First-principles data

## Co(CO)3(NO)(ads) on β-Si3N4(0001), surface termination 6.0 NH2/nm² + 6.0 NH/nm², molecularly adsorbed at 0.67 per nm²
r²SCAN+rVV10 results
shortest nonbonded O···H distance between adsorbate O and surface H: 2.46 Å